DFT results

At the DFT (r2SCAN) level, μ-Nb6Co7 (R-3m) (at 600 K) (remark: metallic, and in good metals electrons carry most of the heat; the lattice part leaves out scattering by electrons, so may be too high) shows a phonon thermal conductivity (κ_ph) of 5.2 W/m-K, a lattice contribution to thermal conductivity in the isotopically pure limit of 5.2 W/m-K, a κ_lat (grain size 100 nm) of 4.1 W/m-K, a thermal diffusivity α (lattice only) of 1.8 mm²/s, a volumetric heat capacity at constant volume of 2.94 MJ/(m³ K) and a heat-capacity-weighted anharmonic phonon linewidth as a percentage of frequency of 1.1.
At the r²SCAN+SOC level, holes in Zn2TiO4 (Imma) shows a thermoelectric power (TEP) at 600 K with doping of 1e+18 per cubic centimetre of 673 μV/K, a thermoelectric power (TEP) at 600 K with doping of 1e+19 per cubic centimetre of 476 μV/K, a thermoelectric power (TEP) at 600 K with doping of 1e+20 per cubic centimetre of 284 μV/K and a thermoelectric power (TEP) at 600 K with doping of 1e+21 per cubic centimetre of 135 μV/K.
According to DFT (r2SCAN), N3 Sr2 W1 (P1̄) (calculated at 300 K) has a wavenumber below which vibrational modes carry 50% of the heat current of 52 cm^-1 and a wavenumber below which vibrational modes carry 90% of the heat current of 146 cm^-1.
According to DFT (r2SCAN), Ba3 Cu3 O12 Sc4 (I4/mcm) has a phonon cut-off frequency ν_max of 713 cm^-1, a mean phonon frequency of 304 cm^-1, a first-moment Debye temperature of 583 K, a largest gap in the phonon spectrum of 14 cm^-1, a zero-point vibrational energy of 56.5 meV/atom and a mass-specific isochoric heat capacity at 298 K of 0.459 J/(g K).